V6PdAl [Pm-3, #200], neutral vacant vanadium site, 32-atom supercell
functional: r²SCAN
average outward movement of the atoms coordinating the defect site: -0.001 Å
maximum host-atom displacement: 0.107 Å

ZrPdIn2 [Cmcm, #63], (110) face, d_slab = 8.1 Å
functional: r²SCAN+rVV10
work function: 3.52 eV

Cs4Au2AsSb [Amm2, #38], neutral As on the Sb site, 32-atom supercell
functional: HSE
computed widest DOS gap near the Fermi level E_F: 1.568 eV
computed energy gap between occupied and unoccupied states: 1.568 eV

ZrNi4In [F-43m, #216]
functional: rev-vdW-DF2
D(E) averaged from about 0.4 eV below to about 0.4 eV above E_F: 0.837 states/eV per atom

Pd2NiZn [P4/mmm, #123], Cd dopant on a Zn site, substituted fraction x = 1/8
functional: GGA-PBEsol
substitution energy E_sub: 0.76 eV

MgGa2Se2Te2 [P1, #1], neutral Mg on the Ga site (site 1 of 2), pure-element reservoirs, 35-atom supercell
functional: PET-OMat-S+D3(BJ) (machine-learned potential)
defect formation enthalpy ΔH_f: -0.55 eV

Cu2HgSnSe3Te [Cm], neutral Hg-on-Sn antisite, 32-atom cell, from the pure elements
functional: r²SCAN
defect formation enthalpy ΔH_f: 0.93 eV

RbCrSnSe4 [Pm, #6], neutral vacant Se site (site 2 of 4), pure-element reservoirs, 28-atom supercell
functional: r²SCAN+rVV10
remark: doubtful: the cells may differ in a second way, such as a distortion that only some of them made, so their differences needn't come from the stated change
defect formation enthalpy ΔH_f: 1.97 eV

Rh4Ni3Ge [I4/mmm, #139]
functional: r²SCAN
net magnetic moment μ: 0.61 μB/atom

W3MoSi8 [P4/mmm], neutral Mo-on-W antisite (site 2 of 2), 48-atom cell
functional: GGA-PBEsol
D(E) averaged from about 0.4 eV below to about 0.4 eV above E_F: 0.129 states/eV per atom

CdS [Cm, #8], Se dopant on a S site (site 4 of 6), substituted fraction x = 1/24
functional: r²SCAN
substitution energy E_sub: 0.17 eV

HfTiNbSi6 [Cm, #8], neutral vacant Si site (next to 4 Hf, 1 Nb and 4 Si), pure-element reservoirs, 36-atom supercell
functional: DFT-LDA
remark: doubtful: it includes the strain energy of another functional's geometry
defect formation enthalpy ΔH_f: 2.49 eV